First-principles data

## AlCu2BSe4 [I-4, tetragonal], -1.5% uniaxial deformation along [001]
DFT-r2SCAN results
softest optical mode frequency at q = 0 (negative if unstable): 67.37 cm⁻¹

## AgCu4Sn [F-43m]
DFT-PBEsol results
softest optical mode frequency at q = 0 (negative if unstable): 66.06 cm⁻¹
λ: 0.428
mean free path of electrons at room temperature: 9.558 nm

## BaTiTa2O8 [P-3m1]
DFT-HSE06 results
softest optical mode frequency at q = 0 (negative if unstable): -27.54 cm⁻¹

## Ga3InAs3Sb [P3m1, trigonal]
DFT-r2SCAN results
softest optical mode frequency at q = 0 (negative if unstable): 41.24 cm⁻¹

## WMgF6 [Fm-3m, cubic]
DFT (LDA) results
softest optical mode frequency at q = 0 (negative if unstable): -66.36 cm⁻¹

## Cu9Pd2Li [P-3m1, trigonal]
DFT-PBEsol results
softest optical mode frequency at q = 0 (negative if unstable): 89.44 cm⁻¹

## NbTaSr2O7 [Cm, monoclinic], biaxially strained by -4.5% in the (001) plane
DFT-r2SCAN results
softest optical mode frequency at q = 0 (negative if unstable): 50.38 cm⁻¹
direction-averaged optical dielectric constant: 3.215
directionally averaged long-wavelength refractive index: 1.793

## LaV2CoIr [Cmcm]
MACE-MPA-0 (machine-learned potential) results
remark: doubtful: it relaxed to a cell whose proportions differ from the given one's by over 8%
softest optical mode frequency at q = 0 (negative if unstable): 59.59 cm⁻¹

## ZnCuPdLa [R3m, rhombohedral], biaxially strained by -1.2% in the (11-20) plane
PET-OMat-S (machine-learned potential) results
softest optical mode frequency at q = 0 (negative if unstable): 85.57 cm⁻¹

## Al3Ru5 [P-6m2, hexagonal]
DFT-PBEsol results
softest optical mode frequency at q = 0 (negative if unstable): 62.31 cm⁻¹

## In2Ni [Fm-3m, cubic]
HISS results
softest optical mode frequency at q = 0 (negative if unstable): 141.7 cm⁻¹

## ZrNi2Ag3 [P6/mmm]
PET-OMat-S (machine-learned potential) results
softest optical mode frequency at q = 0 (negative if unstable): -68.53 cm⁻¹

## WTaSe3Te [P3m1, trigonal], biaxially strained by +3% in the (0001) plane, cell otherwise fixed
r2SCAN+rVV10 results
softest optical mode frequency at q = 0 (negative if unstable): 17.11 cm⁻¹

## Cd2PbSSe2 [P-3m1, trigonal]
PET-MAD-S 1.6 (machine-learned potential) results
softest optical mode frequency at q = 0 (negative if unstable): 52.82 cm⁻¹

## Sn2TiHfC4 [P3m1, trigonal], biaxially strained by -3% in the (11-20) plane
DFT-PBEsol results
softest optical mode frequency at q = 0 (negative if unstable): 50.21 cm⁻¹

## GaIrZrMg [F-43m, cubic]
PET-OMat-S (machine-learned potential) results
softest optical mode frequency at q = 0 (negative if unstable): 131.4 cm⁻¹
lattice thermal conductivity (κxx + κyy + κzz)/3 at room temperature: 4.792 W/m-K
average lattice thermal conductivity of the isotopically pure crystal at room temperature: 4.843 W/m-K